Calculated properties

r²SCAN+rVV10 predicts that CO adsorbed on Ge(100)-(2×1), with one Cl on each dimer atom (coverage 0.78 per nm², intact) has a min. nonbonded d(C···Cl), C in adsorbate, Cl in surface of 3.52 angstrom and a largest adsorption-induced change in C-O bond length of 0.000 angstrom.